DFT results

With GGA-PBEsol, we obtain for Au4SbPBi2 (space group I-4) a softest optical mode frequency at q = 0 (negative if unstable) of 16.59 cm⁻¹.